A thin (010)-oriented layer of NiCu2Al2 (t_film ≈ 7 Å, surface ∥ parent {001}_tet) was studied in DFT-LDA, where its WF equals 4.67 eV.
Within OFR2, the (110) facet of TaCoCuAl (F-43m, No. 216) (10.5 Å thick layer) is found to have a WF of 4.66 eV.